PET-OMAD-S (machine-learned potential) gives Li on the Mg site (LiMg) in Mg2BaSi2 [I4/mmm] (1-in-10 replacement) a substitution energy of -0.06 eV.
r2SCAN+D3(BJ)-ATM gives Ge on the As site (GeAs) (site 1 of 4) in Al4CdAs4Se [R3m] (1-in-16 replacement) a substitution energy of 2.08 eV.
PET-MAD-S 1.6 (machine-learned potential) gives Ga on the Al site (GaAl) in Al2Au8Mg [P-1] (1-in-6 replacement) a substitution energy of 0.61 eV.
N12 predicts that Sr on the Ba site (SrBa) (site 2 of 4) in Al13Ba7 [P-3m1] (1-in-14 replacement) (remark: doubtful: it includes the strain energy of another functional's geometry) has a substitution energy of -0.02 eV.
DFT (PBEsol) gives Cl on the Br site (ClBr) in IrLiCs2Br6 [P-3m1] (1-in-18 replacement) a substitution energy of -0.27 eV.
r2SCAN meta-GGA predicts that La on the Y site (LaY) (site 2 of 2) in Y6As5S [C2/m] (1-in-18 replacement) has a substitution energy of 0.15 eV.
r2SCAN+SOC predicts that Au substituting for Ir in RuIr2Si2 [P-3m1] (1 in 12) (remark: doubtful: it includes the strain energy of another functional's geometry) has a substitution energy of 0.78 eV.
SOGGA predicts that Ca on the Pt site (CaPt) in Cr3Si-type PtTi3 (1-in-8 replacement) has a substitution energy of 5.76 eV.
r2SCAN+rVV10 gives Cu substituting for Co in C15 TiCo2 [Fd-3m] (1 in 16) a substitution energy of 0.36 eV.
DFT (PBEsol) predicts that Cu on the Pd site (CuPd) in Ni2PdCo [P-6m2] (1-in-9 replacement) has a substitution energy of -0.27 eV.
PET-OMAD-S (machine-learned potential) gives Zn on the Mg site (ZnMg) (next to 1 Ca and 11 Mg) in Mg8Ca [I4/mmm] (1-in-24 replacement) a substitution energy of 0.01 eV.
PET-MAD-S 1.6 (machine-learned potential) predicts that Ga on the Cd site (GaCd) (site 1 of 3) in ordered CdS0.75Se0.25 [Pmn2_1] (1-in-16 replacement) has a substitution energy of 0.31 eV.
DFT (PBEsol) predicts that Ge on the Nb site (GeNb) in NbTlOF4 [C2] (1-in-4 replacement) has a substitution energy of 6.34 eV.
DFT (PBEsol) predicts that Si on the Ga site (SiGa) (site 2 of 4) in ordered GaP0.125As0.875 [R3] (1-in-16 replacement) (remark: doubtful: it includes the strain energy of another functional's geometry) has a substitution energy of 0.97 eV.
r2SCAN+rVV10 gives Ag on the Cu site (AgCu) in SnHgCu2Te4 [I-42m] (1-in-8 replacement) a substitution energy of 0.13 eV.
PET-OMat-S (machine-learned potential) predicts that Ni on the Zn site (NiZn) in kesterite ZnCu2GeTe4 (1-in-4 replacement) has a substitution energy of 0.72 eV.